Calculated properties

According to r2SCAN with HSE06 band edges, 4H-SiC(000-1) covered by AuSb<sub>2</sub> (remark: this method failed its lab check) has an electron barrier of 1.21 eV and a hole barrier of 1.93 eV.
At the r2SCAN+rVV10 level, epitaxial HfO<sub>2</sub>/Si(001), with 6 added O atoms (remark: not checked against measurements) shows an electronic permittivity of the film along the normal of 4.52.
At the r2SCAN+rVV10 level, CuAu(101) on CdF2(111) (fluorite structure) (remark: this method failed a lab check: a work of adhesion's change between two substrates) shows a work of separation of 0.73 J/m², a work of adhesion (at most twice the metal's surface energy) of 0.73 J/m² and a contact angle of 119 degrees.
According to r2SCAN+rVV10 with HSE06 band edges, Fm-3m Ni(111) on Pnnm RuP2(010) (remark: this method failed a lab check: a barrier's change between two metals on one substrate) has an electron barrier of 0.04 eV and a hole barrier of 1.01 eV.
According to r2SCAN+rVV10, monoclinic MoO<sub>2</sub>(010)/HoS(100) has a work of separation of 2.25 J/m², a shortest distance across of 2.11 Å and a contact potential of 3.86 eV.
At the HSE06 with r2SCAN's spin-orbit shift level, a vertical PtSSe/WSe<sub>2</sub> heterostructure of monolayers shows a calculated lower sheet's gap of 1.720 eV and a calculated upper sheet's gap of 2.111 eV.
According to r2SCAN+rVV10 with HSE06 band edges, CaCrO<sub>4</sub>(100) deposited on Ba<sub>2</sub>ZnAs<sub>2</sub>(010) has a valence offset (film less substrate) of -3.25 eV and a conduction offset (film less substrate) of -0.81 eV.
According to r2SCAN+rVV10 with HSE06 band edges, the HfO<sub>2</sub>(−111) (baddeleyite structure)–Ag(111) interface has an electron barrier of 1.86 eV.